{"compound": "α-Al2O3", "space_group": "R-3c", "system": "Pt_Al, charge 0, spin 1/2, about C1 symmetry, nucleus: O with 3 Al at 1.86 to 2.04 Å and 1 Pt at 2.03 Å, 2.03 Å from the atom with the most spin", "method": "DD-PBE0 on HSE06 geometries", "¹⁷O Fermi contact term [MHz]": -16.6, "electron–nuclear dipolar coupling constant T for ¹⁷O (A∥ = A_iso + 2T) [MHz]": -3.96, "¹⁷O NQCC [MHz]": -4.34, "Voronoi atomic spin population ρ [electrons]": 0.017}
{"compound": "monoclinic HfO2", "space_group": "P21/c", "system": "Ba on Hf's site next to interstitial Cu, charge +1, spin 1, about C1 symmetry, nucleus: O with 1 Cu at 1.93 Å and 3 Hf at 2.11 to 2.22 Å, 1.93 Å from the atom with the most spin", "method": "HSE06 hybrid DFT", "¹⁷O Fermi contact term [MHz]": -19.9, "electron–nuclear dipolar coupling constant T for ¹⁷O (A∥ = A_iso + 2T) [MHz]": -8.27, "¹⁷O NQCC [MHz]": -3.24, "quadrupole asymmetry parameter": 0.83, "Voronoi atomic spin population ρ [electrons]": 0.091, "s contribution to the site's PAW-sphere spin magnetisation [electrons]": 0.005}